r2SCAN+rVV10 run on C15H8Cl4N2O (space group P-1) finished: 2p orbital population per C atom (occupied states) = 2.6, mean energy of the filled carbon 2p states measured from the valence band edge = -5.23 eV, 1s orbital population per H atom (occupied states) = 0.7, mean energy of the filled hydrogen 1s states measured from the valence band edge = -6.02 eV, 2p orbital population per O atom (occupied states) = 4.7, mean energy of the filled oxygen 2p states measured from the valence band edge = -3.37 eV
r2SCAN+rVV10 run on triclinic C18H12Cl2MnN6 (space group No. 2) finished: 1s orbital population per H atom (occupied states) = 0.6, mean energy of the filled hydrogen 1s states measured from the valence band edge = -6.69 eV, 3p orbital population per Cl atom (occupied states) = 5.7, mean energy of the filled chlorine 3p states measured from the valence band edge = -2.45 eV
r2SCAN+rVV10 run on C16H22Cl2N2O6PdS2 (space group P-1) finished: 2p orbital population per N atom (occupied states) = 3.3, mean energy of the filled nitrogen 2p states measured from the valence band edge = -5.14 eV, 1s orbital population per H atom (occupied states) = 0.6, mean energy of the filled hydrogen 1s states measured from the valence band edge = -5.56 eV, 4d orbital population per Pd atom (occupied states) = 8.7, mean energy of the filled palladium 4d states measured from the valence band edge = -1.62 eV
r²SCAN run on orthorhombic lanthanum silver nitride (La4AgN2) (space group No. 63) finished: 2p orbital population per N atom (occupied states) = 3.9, band center ε_2p − EF of occupied N states = -2.82 eV
r2SCAN+rVV10 run on monoclinic rubidium lanthanum cerium sulfide (Rb3La2CeS6) (space group No. 12) finished: 4p orbital population per Rb atom (occupied states) = 6.0, mean energy of the filled rubidium 4p states measured from the valence band edge = -11.75 eV, 5d orbital population per La atom (occupied states) = 1.7, 4f orbital population per La atom (occupied states) = 0.2, mean energy of the filled lanthanum 4f states measured from the valence band edge = -2.49 eV, 5d orbital population per Ce atom (occupied states) = 1.7
r²SCAN run on cubic V-Cu-Ga compound V2Cu3Ga8 (space group No. 220) finished: 4p orbital population per Ga atom (occupied states) = 2.2, band center ε_4p − EF of occupied Ga states = -3.66 eV
r²SCAN run on cubic potassium calcium uranium oxide (K4CaU3O12) (space group No. 229) finished: 2p orbital population per O atom (occupied states) = 4.7, mean energy of the filled oxygen 2p states measured from the valence band edge = -1.87 eV
r2SCAN+rVV10 run on monoclinic potassium chromium tin selenide (KCrSnSe4) (space group No. 6) finished: 5p orbital population per Sn atom (occupied states) = 2.1, 4p orbital population per Se atom (occupied states) = 4.7, mean energy of the filled selenium 4p states measured from the valence band edge = -2.15 eV
r2SCAN+rVV10 run on BaMnP2Se8 (space group P-3) finished: 5p orbital population per Ba atom (occupied states) = 6.0, band center ε_5p − EF of occupied Ba states = -12.65 eV, 3d orbital population per Mn atom (occupied states) = 5.4, band center ε_3d − EF of occupied Mn states = -3.44 eV, 3p orbital population per P atom (occupied states) = 3.0, 4p orbital population per Se atom (occupied states) = 4.5
r²SCAN run on orthorhombic nickel rhodium telluride (Ni2RhTe4) (space group No. 74) finished: 5p orbital population per Te atom (occupied states) = 4.2, band center ε_5p − EF of occupied Te states = -3.78 eV
r²SCAN run on tetragonal lanthanum molybdenum oxide (La2MoO6) (space group No. 142) finished: 2p orbital population per O atom (occupied states) = 4.7, mean energy of the filled oxygen 2p states measured from the valence band edge = -2.14 eV
r2SCAN+U+rVV10 run on monoclinic C4H8CuN2O6 (space group No. 14) finished: 2p orbital population per C atom (occupied states) = 2.0, mean energy of the filled carbon 2p states measured from the valence band edge = -6.21 eV, 2p orbital population per O atom (occupied states) = 4.7, mean energy of the filled oxygen 2p states measured from the valence band edge = -3.58 eV
r²SCAN run on hexagonal yttrium manganese gallium germanide (Y3MnGa3Ge2) (space group No. 189) finished: 4p orbital population per Ga atom (occupied states) = 2.2, band center ε_4p − EF of occupied Ga states = -3.39 eV, 4s orbital population per Ge atom (occupied states) = 1.3, band center ε_4s − EF of occupied Ge states = -8.99 eV, 4p orbital population per Ge atom (occupied states) = 3.0, band center ε_4p − EF of occupied Ge states = -2.95 eV
r²SCAN run on tetragonal manganese nickel antimonide (Mn3Ni12Sb) (space group No. 123) finished: 3d orbital population per Mn atom (occupied states) = 5.7, band center ε_3d − EF of occupied Mn states = -2.59 eV, 3d orbital population per Ni atom (occupied states) = 8.8, band center ε_3d − EF of occupied Ni states = -2.12 eV, 5s orbital population per Sb atom (occupied states) = 1.6, band center ε_5s − EF of occupied Sb states = -10.99 eV
r2SCAN+rVV10 run on monoclinic thallium lanthanum samarium telluride (Tl3LaSm2Te6) (space group No. 12) finished: 5d orbital population per Sm atom (occupied states) = 1.9, 5s orbital population per Te atom (occupied states) = 1.7, mean energy of the filled tellurium 5s states measured from the valence band edge = -10.95 eV, 5p orbital population per Te atom (occupied states) = 4.5, mean energy of the filled tellurium 5p states measured from the valence band edge = -2.45 eV
r²SCAN run on Sc6GeSe5 (space group C2/m) finished: 4p orbital population per Se atom (occupied states) = 4.8, band center ε_4p − EF of occupied Se states = -5.09 eV